Calculated properties

r2SCAN+U gives Na2AgMnF8 in Cmmm a minimum manganese–fluorine bond distance d_min of 1.80 Å, a minimum silver–fluorine bond distance d_min of 2.00 Å and a minimum sodium–fluorine bond distance d_min of 2.22 Å.

DFT-r2SCAN gives La2PdPt4Zn3 in P-4m2 a mean Bader atomic volume of lanthanum of 20.8 Å^3, a mean Bader atomic volume of palladium of 19.2 Å^3, a mean Bader atomic volume of platinum of 22.9 Å^3 and a mean Bader atomic volume of zinc of 13.1 Å^3.

DFT-r2SCAN gives AgCdAsO4 in Fdd2 a mean Bader charge on silver atoms of 0.69 e, a mean Bader charge on cadmium atoms of 1.39 e, a mean Bader charge on arsenic atoms of 2.79 e and a mean Bader charge on oxygen atoms of -1.22 e.

DFT-r2SCAN gives Hf4CuGe4 in C2/m a 5d-projected electron count per Hf site in the occupied bands of 3.2, a centroid of the occupied Hf 5d PDOS (EF = 0) of -2.47 eV, a 3d-projected electron count per Cu site in the occupied bands of 9.7, a centroid of the occupied Cu 3d PDOS (EF = 0) of -3.65 eV, a 4s-projected electron count per Ge site in the occupied bands of 1.3 and a centroid of the occupied Ge 4s PDOS (EF = 0) of -9.65 eV.